Computed values

## K2MgPuS4 (P2/m)
r²SCAN results
volume: 24.7 Å³ per atom

## I8KTe2 (C2/m, #12)
r2SCAN+rVV10 results
volume: 42.2 Å³ per atom

## As3AuNi4Y2 (P-4m2, #115)
r²SCAN results
volume: 16.2 Å³ per atom

## AgZnRuF6 (P-31c)
r²SCAN results
volume: 14.2 Å³ per atom

## Hf6AuAs2 (P-62m)
r²SCAN results
volume: 19.7 Å³ per atom

## NiCu2Zn5 (I4/mmm)
r²SCAN results
volume: 12.5 Å³ per atom

## Na3Pu3S8Sn (R-3m, #166)
r²SCAN results
volume: 24.8 Å³ per atom

## CCuHf2 (Cmcm, #63)
r²SCAN results
volume: 14.9 Å³ per atom